Calculated properties

bilayer of GaSe-type Ga2SeTe (Te-Ga-Ga-Se from the bottom) on GaSe-type Ga2SeTe (Se-Ga-Ga-Te from the bottom) midway between AbbA BaaB and AbbA CbbC stacking, stacking sequence read from the bottom up, capital letters denote anions
functional: r2SCAN+rVV10
remark: not checked against measurements
ΔE relative to AbbA BaaB stacking: 19.84 meV per unit cell
vertical separation between the closest atomic planes of neighboring layers: 3.732 angstrom